First-principles data

Within r²SCAN, Zr3Cu2Zn9 (Immm) is found to have a Zr 4d PDOS per atom integrated over occupied states of 3.7, a zirconium 4d band centre (filled states only, Fermi level at zero) of -1.86 eV, a Cu 3d PDOS per atom integrated over occupied states of 9.8, a copper 3d band centre (filled states only, Fermi level at zero) of -3.28 eV, a Zn 3d PDOS per atom integrated over occupied states of 9.9 and a zinc 3d band centre (filled states only, Fermi level at zero) of -7.47 eV.

Within r²SCAN, CaMgAg₂Sb₂ (Pm, no. 6) is found to have an average Bader charge of Ca of 1.41 e, an average Bader charge of Mg of 1.61 e, an average Bader charge of Ag of -0.67 e and an average Bader charge of Sb of -0.84 e.